Computed values

| crystal | space group | method | result | observed |
|---|---|---|---|---|
| monoclinic Ba$_2$CdC$_3$N$_6$ | #12 | PBEsol | static dielectric constant κ 11 | - |
| Mg3NBi | Pm-3m | LDA | conduction-band effective mass 0.18 m_0 | - |
| RhAs2 | P21/c | HSE06 | computed band-gap energy 0.7 eV | optical gap 1.15 eV (300 K, direct) |
| trigonal AlAgSeS | #156 | HSE06 | computed band-gap energy 1.9 eV | - |